DFT results

tetragonal GdC2 was studied in r2SCAN, where its spin moment of Gd equals 6.93 μB.